Calculated properties

C impurity atom in an interstitial site of the asymmetric 33.6° Σ33 (2̄ 1̄3 5)/(3̄ 3̄ 2) GB in bcc Mo, site ranked 32 of 76 from the most stable by a learned potential, 0.72 solute atoms per nm²; DFT (r2SCAN) (remark: not checked against measurements); segregation energy from its most stable site in bulk Mo (negative if bound): -1.13 eV